[PBE0-D3(BJ)] gaseous Ti(SiCl3)(NMe2)3: R(Ti-Si), central atom-ligand = 2.587 Å, R(Ti-N), central atom-ligand = 1.871 Å, q(Ti) of the central atom, IAO = 1.15 e, QTAIM charge on the central Ti = 1.95 e
[PBE0-D3(BJ)] gaseous Ti(SiH3)4 (remark: a species has a lower, rearranged form): R(Ti-Si), central atom-ligand = 2.599 Å, q(Ti) of the central atom, IAO = 1.00 e, QTAIM charge on the central Ti = 1.35 e
[ωB97X-D3(BJ)] gas-phase silylation reaction TiI₄ + SiH₄ → Ti(SiH₃)I₃ + HI: newly formed Ti–Si bond distance in product 1 = 2.50 Å, Mayer bond order between the newly bonded Ti and Si atoms in the first product = 0.95, Hirshfeld stockholder charge on the first product's titanium atom = 0.18 e, H-I bond length in the second product (bond formed by the reaction) = 1.61 Å, MBO(H–I) for the new bond in the second product = 0.99
[ωB97X-D3(BJ)] gas-phase silylation Ti(N(CH3)2)3Cp + SiH4 → Ti(N(CH3)2)2(SiH3)Cp + HN(CH3)2: newly formed Ti–Si bond distance in product 1 = 2.55 Å, Mayer bond order between the newly bonded Ti and Si atoms in the first product = 0.89, Hirshfeld stockholder charge on the first product's titanium atom = 0.32 e, H-N bond length in the second product (bond formed by the reaction) = 1.01 Å, MBO(H–N) for the new bond in the second product = 0.98
[ωB97X-D3(BJ)] gaseous Ti(SiH3)(OMe)3⁻, doublet, anion of: trimethoxo(silyl)titanium: Ti-Si internuclear distance = 2.635 Å, minimum center–ligand bond length r(Ti–O) = 1.877 Å, maximum Ti–O distance (central atom to ligand) = 1.909 Å, minimum bond angle θ(O–Ti–O) = 108 °, largest ∠O–Ti–O = 122 °, min ∠O-Ti-Si = 102 °